A C_O center in α-Al2O3 (charge state 0, 2 unpaired spins) was studied in GGA-PBEsol, where its on-site IFC of C (softest axis) equals 6.1 eV/Å², its on-site force constant of C along the intermediate principal axis equals 15.4 eV/Å² and its on-site force constant of C along the stiffest direction equals 28.8 eV/Å².